{"compound": "Ta₂VRu₅", "space_group": "Pbam, orthorhombic", "method": "r²SCAN", "density of states within about 0.4 eV of the Fermi level [states/eV per atom]": 0.497}
{"compound": "Cu3SbSe4", "space_group": "P-43m", "system": "neutral Sb-on-Se antisite, 32-atom cell", "method": "DFT-LDA", "density of states within about 0.4 eV of the Fermi level [states/eV per atom]": 0.447}
{"compound": "TiMoS₂Te₂", "space_group": "P6̄m2, hexagonal", "system": "In_Mo center, site fraction 1/4", "method": "GGA-PBEsol", "density of states within about 0.4 eV of the Fermi level [states/eV per atom]": 0.560, "net spin moment of the cell [μB]": 0.000, "largest spin moment on one atom [μB]": 0.000}
{"compound": "TaSi2", "space_group": "P3212", "system": "Pb substituting for Ta, 1 in 9", "method": "optB86b-vdW", "density of states within about 0.4 eV of the Fermi level [states/eV per atom]": 0.321}
{"compound": "D022 TaPd₃", "system": "vanadium on the Pd site (site 1 of 2), site fraction 1/27", "method": "HSE", "density of states within about 0.4 eV of the Fermi level [states/eV per atom]": 0.291, "spin polarisation near the Fermi level [%]": 1.51, "net spin moment of the cell [μB]": 2.033, "largest spin moment on one atom [μB]": 1.276}
{"compound": "ordered PtS₀.₇₅Te₁.₂₅", "space_group": "P3m1, trigonal", "method": "r²SCAN+D3(BJ)", "density of states within about 0.4 eV of the Fermi level [states/eV per atom]": 0.330}
{"compound": "TiMoWO₉", "space_group": "P4mm, tetragonal", "method": "HISS", "density of states within about 0.4 eV of the Fermi level [states/eV per atom]": 0.142, "spin polarisation near the Fermi level [%]": -96.28, "largest spin moment on one atom [μB]": 0.697}
{"compound": "Nb₂AlC MAX phase", "space_group": "P6₃/mmc, hexagonal", "system": "Ag_Al center, site fraction 1/8", "method": "HSE", "density of states within about 0.4 eV of the Fermi level [states/eV per atom]": 0.332}
{"compound": "cubic Laves phase YbFe₂", "system": "neutral v_Yb center, 24-atom supercell", "method": "MGGAC", "remark": "doubtful", "density of states within about 0.4 eV of the Fermi level [states/eV per atom]": 0.943}
{"compound": "RhCo₄", "space_group": "P6̄m2, hexagonal", "method": "BLYP", "density of states within about 0.4 eV of the Fermi level [states/eV per atom]": 1.140, "spin polarisation near the Fermi level [%]": -29.45, "largest spin moment on one atom [μB]": 1.770}
{"compound": "CaRu2Ga3", "space_group": "Cmcm", "system": "Au substituting for Ru, 1 in 8", "method": "MS-B86bl", "density of states within about 0.4 eV of the Fermi level [states/eV per atom]": 0.528}
{"compound": "TiNb₃Co₇Cu", "space_group": "R3m, rhombohedral", "system": "Li_Cu center, site fraction 1/4", "method": "r²SCAN+rVV10", "density of states within about 0.4 eV of the Fermi level [states/eV per atom]": 1.282}
{"compound": "MnPtGe", "space_group": "P6̄m2, hexagonal", "method": "r²SCAN-L", "density of states within about 0.4 eV of the Fermi level [states/eV per atom]": 0.443, "spin polarisation near the Fermi level [%]": -35.01, "largest spin moment on one atom [μB]": 3.808}
{"compound": "W₂TiMoSi₄", "space_group": "Pmm2, orthorhombic", "system": "neutral v_Ti center (next to 6 Si, 2 Ti and 4 W), 32-atom supercell", "method": "HISS", "density of states within about 0.4 eV of the Fermi level [states/eV per atom]": 0.251}
{"compound": "Ba₂Mg₆Ge₃", "space_group": "P6̄2m, hexagonal", "method": "SCAN+rVV10", "density of states within about 0.4 eV of the Fermi level [states/eV per atom]": 0.351}
{"compound": "PdCu₆", "space_group": "R3̄m, rhombohedral", "system": "neutral v_Pd center, 28-atom supercell", "method": "r²SCAN", "density of states within about 0.4 eV of the Fermi level [states/eV per atom]": 0.294}
{"compound": "BaPd₂Al", "space_group": "R3̄m, rhombohedral", "method": "GGA-PBEsol", "density of states within about 0.4 eV of the Fermi level [states/eV per atom]": 0.452}
{"compound": "Ru9Zn7Sb8", "space_group": "Fm-3m", "system": "In substituting for Zn (8-fold site), 1 in 7", "method": "OFR2", "density of states within about 0.4 eV of the Fermi level [states/eV per atom]": 0.506}
{"compound": "Sc2FeSi2", "space_group": "C2/m", "system": "Al substituting for Si (3-fold site), 1 in 12", "method": "vdW-DF2", "density of states within about 0.4 eV of the Fermi level [states/eV per atom]": 0.705}
{"compound": "MnIrCoAl", "space_group": "F4̄3m, cubic", "system": "neutral v_Al center, 32-atom supercell", "method": "GGA-PBEsol", "density of states within about 0.4 eV of the Fermi level [states/eV per atom]": 0.749, "spin polarisation near the Fermi level [%]": 70.48, "net spin moment of the cell [μB]": 29.27, "largest spin moment on one atom [μB]": 2.965}
{"compound": "V₂Al₃", "space_group": "Cmcm, orthorhombic", "method": "TM", "density of states within about 0.4 eV of the Fermi level [states/eV per atom]": 0.835}
{"compound": "Ti₂IrSi₂", "space_group": "C2/m, monoclinic", "system": "Mn_Ir center, site fraction 1/6", "method": "r²SCAN+rVV10", "density of states within about 0.4 eV of the Fermi level [states/eV per atom]": 0.594}
{"compound": "CaPd₁₂", "space_group": "P6/mmm, hexagonal", "system": "Cd_Pd center (15-fold site), 8.33% Cd doping", "method": "optB86b-vdW", "remark": "doubtful", "density of states within about 0.4 eV of the Fermi level [states/eV per atom]": 1.305}
{"compound": "Mg₂Hf₂CuAgZn₂", "space_group": "P4̄m2, tetragonal", "method": "r²SCAN", "remark": "doubtful", "density of states within about 0.4 eV of the Fermi level [states/eV per atom]": 0.354}